{"compound": "beta′-MoO₃", "system": "sheared by +6.75% between the [010] and [001] axes", "expt.": "unstrained MoO3 (Pnma): highest zone-centre phonon = 1004 cm⁻¹ (298 K, b_u Mo-O stretch, infrared)", "method": "r2SCAN", "remark": "without LO-TO splitting", "highest Γ-point phonon frequency [cm-1]": 1026}
{"compound": "Ga₅InBSb₇", "space_group": "#160", "method": "PBEsol", "E_f [eV/atom]": 0.05}